{"formula": "ScTiO6As", "sg": "Pna21, no. 33", "xc": "r²SCAN", "total magnetic moment per atom [μB per atom]": 0.00}
{"formula": "Cd3Li8K8S11", "sg": "I-4m2, no. 119", "xc": "r2SCAN+rVV10", "total magnetic moment per atom [μB per atom]": 0.00}
{"formula": "CuRbCl2", "sg": "C2/m, no. 12", "xc": "r2SCAN+rVV10", "total magnetic moment per atom [μB per atom]": 0.00}
{"formula": "pyrite copper disulfide", "xc": "r2SCAN+rVV10", "total magnetic moment per atom [μB per atom]": 0.00}